initially bare Rh(111), after adsorbing 5.4 F per nm², 0.75 nm² cell by r²SCAN+rVV10 (remark: from a provisional projection; r2SCAN+rVV10's magnetism here may be an artefact) -> mean ICOHP per F–Rh bond for F adsorbed in an fcc hollow and coordinated to 3 Rh -1.33 eV, bond order (ICOBI) averaged over the bonds from added F in a face-centred cubic (fcc) hollow to its 3 Rh neighbours 0.16